Calculated properties

When an In atom (neighbours O at 2.03, 2.13, 2.18 and 2.20 Å; nearest metal Zn at 3.03 Å; 1.82 Å from the defect) with the most spin in its sphere at an O vacancy (charge +1; the missing O was bonded to 2 In, 1 Ga and 1 Zn; nearest metals In at 1.8 Å, In at 2.1 Å, Ga at 2.1 Å, Zn at 2.7 Å and In at 3.1 Å) in amorphous InGaZnO4 is calculated with LAK on r²SCAN geometries (remark: not checked against measurements; a learned potential made the glass; the isotropic part lacks core polarization), the isotropic ¹¹⁵In HFCC is 2531 MHz, the ¹¹⁵In A-tensor principal value (smallest by absolute value) is 2449 MHz, the intermediate-magnitude principal value of the ¹¹⁵In hyperfine tensor is 2455 MHz and the largest-magnitude eigenvalue of the In-115 hyperfine matrix is 2687 MHz.